When Rb$_4$PuO$_5$ (space group I4/m, No. 87) is calculated with r2SCAN+U, the average Bader volume per Rb atom is 27.1 Å^3, the average Bader volume per Pu atom is 13.7 Å^3 and the average Bader volume per O atom is 17.3 Å^3.

We ran r2SCAN+rVV10 on KScSnBr$_6$ (space group P$\bar{3}$1c, No. 163) and found that its average Bader volume per K atom is 22.0 Å^3, its average Bader volume per Sc atom is 10.4 Å^3, its average Bader volume per Sn atom is 23.4 Å^3 and its average Bader volume per Br atom is 41.2 Å^3.

When Ba3Sn2O7 (space group I4/mmm) is calculated with DFT-r2SCAN, the average Bader volume per Ba atom is 23.0 Å^3, the average Bader volume per Sn atom is 9.6 Å^3 and the average Bader volume per O atom is 13.9 Å^3.

We ran DFT-r2SCAN on U$_3$NiRu$_2$Al$_3$ (space group P$\bar{6}$2m, No. 189) and found that its average Bader volume per U atom is 20.5 Å^3, its average Bader volume per Ni atom is 23.4 Å^3, its average Bader volume per Ru atom is 23.0 Å^3 and its average Bader volume per Al atom is 10.8 Å^3.

When MgMnPdAu (space group F$\bar{4}$3m, No. 216) is calculated with DFT-r2SCAN, the average Bader volume per Mg atom is 5.4 Å^3, the average Bader volume per Mn atom is 12.0 Å^3, the average Bader volume per Pd atom is 21.8 Å^3 and the average Bader volume per Au atom is 25.3 Å^3.

When VNi$_2$Pt$_5$ (space group Pbam, No. 55) is calculated with DFT-r2SCAN, the average Bader volume per V atom is 8.8 Å^3, the average Bader volume per Ni atom is 10.2 Å^3 and the average Bader volume per Pt atom is 16.4 Å^3.

We ran DFT-r2SCAN on ErFeB$_4$ (space group Pbam, No. 55) and found that its average Bader volume per Er atom is 12.5 Å^3, its average Bader volume per Fe atom is 9.7 Å^3 and its average Bader volume per B atom is 8.5 Å^3.

We ran DFT-r2SCAN on Sr2IrPt3Ge4 (space group P-4m2) and found that its average Bader volume per Sr atom is 17.2 Å^3, its average Bader volume per Ir atom is 22.5 Å^3, its average Bader volume per Pt atom is 23.8 Å^3 and its average Bader volume per Ge atom is 16.0 Å^3.

When C8H2O4Cl4 (space group P21/c) is calculated with r2SCAN+rVV10, the average Bader volume per C atom is 7.9 Å^3, the average Bader volume per H atom is 1.4 Å^3, the average Bader volume per O atom is 16.6 Å^3 and the average Bader volume per Cl atom is 27.4 Å^3.

When Sn$_5$F$_{12}$ (space group P2$_1$/c, No. 14) is calculated with DFT-r2SCAN, the average Bader volume per Sn atom is 19.9 Å^3 and the average Bader volume per F atom is 15.3 Å^3.

We ran r2SCAN+rVV10 on In$_2$AlSbSe$_6$ (space group C2/c, No. 15) and found that its average Bader volume per In atom is 20.5 Å^3, its average Bader volume per Al atom is 6.8 Å^3, its average Bader volume per Sb atom is 25.3 Å^3 and its average Bader volume per Se atom is 37.3 Å^3.

When AgAuZn$_3$ (space group Cmcm, No. 63) is calculated with DFT-r2SCAN, the average Bader volume per Ag atom is 18.7 Å^3, the average Bader volume per Au atom is 22.7 Å^3 and the average Bader volume per Zn atom is 13.3 Å^3.